Simulation summary

DFT-r2SCAN run on SrMo6PS7 (space group P1), middle pair finished: shortest distance between the two P atoms = 4.687 Å
optPBE-vdW run on Li10ZnAgCu2 (space group C2) (remark: doubtful: it includes the strain energy of another functional's geometry) finished: formation energy = -0.08 eV per atom
optB88-vdW run on YCo2AlC (space group Cmcm), rhodium atom occupying a cobalt lattice site (RhCo), 1 in 12 (remark: doubtful: it includes the strain energy of another functional's geometry) finished: substitution energy = -0.48 eV
HSEsol run on Pd3PtCd2 (space group P4/mmm) finished: calculated band gap = 0.00 eV